Calculated properties

When petedunnite (ZnCaSi₂O₆) [C2/c] is calculated with r2SCAN meta-GGA, the computed minimum direct band gap is 5.069 eV.

When AlY₅N₆ [P31m] is calculated with r2SCAN meta-GGA, the computed minimum direct band gap is 2.017 eV.

We ran HSE06@PBE on ZrSi₂O₆ [C222] (+2.4% biaxial strain parallel to (001), zero out-of-plane strain) and found that its computed minimum direct band gap is 6.867 eV.

When GaAlPAs [R3m] is calculated with HSE06@PBE, the computed minimum direct band gap is 2.007 eV.

We ran GLLB-SC on Mo₄SSe₇ [Pm] (ε = +2% along [100], all other strain components zero) and found that its computed minimum direct band gap is 1.462 eV.

When GaInTe₂ [P6₃mc] is calculated with HSE06@PBE, the computed minimum direct band gap is 0.802 eV.

When SbP₄TaO₁₀ [Pc] (biaxial ε∥ = -1.5%, (010) plane) is calculated with HSE06+D3(BJ), the computed minimum direct band gap is 2.566 eV.

When Cd2SeTe [Pmn21] is calculated with HSE06@PBE, the computed minimum direct band gap is 1.034 eV.